First-principles data

| crystal | space group | case | method | remark | result |
|---|---|---|---|---|---|
| In$_{2}$NSb | P3m1 | - | CHGNet 0.3.0 (machine-learned potential) | doubtful: it relaxed to a cell whose proportions differ from the given one's by over 8% | volume 23 Å³ per atom |
| TiTaNbC$_{3}$ | Pm | - | SevenNet-l3i5 (machine-learned potential) | - | bulk modulus 293 GPa |
| Nb$_{2}$MoWS$_{8}$ | - | sheet | DFT-PBE | - | ionization energy 5.9 eV |
| CdZnO$_{2}$ | Cm | +2% biaxial strain in the (001) plane | DFT-PBEsol | - | longest distance from Zn to its first shell of neighbours 2.015 Å; strain normal to the (001) plane -3.169 % |